DFT results

compound	space group	functional	result
AlMoB$_{2}$O$_{6}$	R$\bar{3}$, No. 148	r2SCAN+U	computed VBM–CBM gap 4.31 eV
In$_{2}$SiO$_{3}$	Cmc2$_{1}$, No. 36	r2SCAN meta-GGA	density ρ 4.60 g/cm3; energy above the convex hull of competing phases 27 meV per atom; cohesive energy 5.01 eV per atom